Simulation summary

With PET-OMAD-S (machine-learned potential), we obtain for Mg₄SSeTe₂ (Aem2) a shear modulus (Hill average) of 13.44 GPa, a Young's modulus (Hill average) of 36.40 GPa, a highest zone-centre vibration of the computed cell of 320.9 cm⁻¹ and an energy relative to the Pmm2 order of -13.41 meV/atom.

With PET-OMat-S (machine-learned potential), we obtain for Co₈NiRu (P3m1) a shear modulus (Hill average) of 97.21 GPa, a Young's modulus (Hill average) of 246.8 GPa, an elastic constant C11 of 325.3 GPa, an elastic constant C12 of 128.0 GPa, an elastic constant C13 of 91.24 GPa and an elastic constant C33 of 333.0 GPa.

Calculations on SiSSe (P3m1) (on the lattice of GeSSe) with PBE+D3(BJ) yield a shear modulus (Hill average) of 25.07 GPa, a Young's modulus (Hill average) of 58.45 GPa, an elastic constant C11 of 123.3 GPa, an elastic constant C12 of 26.99 GPa and an elastic constant C13 of 4.74 GPa.

With MACE-MPA-0 (machine-learned potential), we obtain for LaO (Fm-3m) (on the lattice of CeO) a shear modulus (Hill average) of 73.88 GPa, a Young's modulus (Hill average) of 201.3 GPa, an elastic constant C11 of 395.1 GPa, an elastic constant C12 of 168.2 GPa, an elastic constant C44 of 55.08 GPa and a Poisson's ratio (Hill average) of 0.362.

With r2SCAN+D3(BJ)-ATM, we obtain for BGaNP (P3m1) a shear modulus (Hill average) of 129.2 GPa, a Young's modulus (Hill average) of 310.7 GPa, an elastic constant C11 of 373.1 GPa, an elastic constant C12 of 80.63 GPa and an elastic constant C13 of 50.00 GPa.

Calculations on Li2TiWO6 (R3) with PET-OMAD-S (machine-learned potential) yield a shear modulus (Hill average) of 68.72 GPa, a Young's modulus (Hill average) of 172.4 GPa, an elastic constant C11 of 213.4 GPa, an elastic constant C12 of 56.76 GPa, an elastic constant C13 of 69.15 GPa and an elastic constant C33 of 240.1 GPa.

Calculations on Ga₄S₂SeTe (P3m1) with LDA yield a shear modulus (Hill average) of 20.55 GPa, a Young's modulus (Hill average) of 51.16 GPa, an elastic constant C11 of 103.0 GPa, an elastic constant C12 of 28.47 GPa and an elastic constant C13 of 13.73 GPa.

With GGA-PBE, we obtain for B1 lithium bromide a shear modulus (Hill average) of 17.67 GPa, a Young's modulus (Hill average) of 43.08 GPa, an elastic constant C11 of 45.39 GPa, an elastic constant C12 of 15.57 GPa and an elastic constant C44 of 19.80 GPa. When LiBr (Fm-3m) is measured, the shear modulus is 15.02 GPa (NaCl structure, polycrystal, 298 K, Voigt-Reuss-Hill average of single-crystal constants, from single-crystal elastic constants), the Young's modulus is 37.67 GPa (NaCl structure, polycrystal, 298 K, Voigt-Reuss-Hill average of single-crystal constants, from single-crystal elastic constants), the C11 is 39.4 GPa (rocksalt), the C12 is 18.9 GPa (300 K) and the C44 is 19.1 GPa (single crystal, 298 K).

Calculations on F₈GePb (C2/m) with PBE+D3(BJ) yield a shear modulus (Hill average) of 27.45 GPa, a Young's modulus (Hill average) of 65.05 GPa and a Poisson's ratio (Hill average) of 0.185.

With rVV10, we obtain for orthorhombic GeS (Pnma) a shear modulus (Hill average) of 18.93 GPa, a Young's modulus (Hill average) of 47.02 GPa and a Poisson's ratio (Hill average) of 0.242.

With GGA-PBE, we obtain for Ba₂O₃ (I4₁md) a shear modulus (Hill average) of 22.79 GPa, a Young's modulus (Hill average) of 60.09 GPa, an elastic constant C11 of 86.46 GPa, an elastic constant C12 of 20.43 GPa and an elastic constant C13 of 49.11 GPa.

With MACE-MPA-0 (machine-learned potential), we obtain for TaNi3Cu3Ga (Pmmm) a shear modulus (Hill average) of 56.12 GPa and a Young's modulus (Hill average) of 150.2 GPa.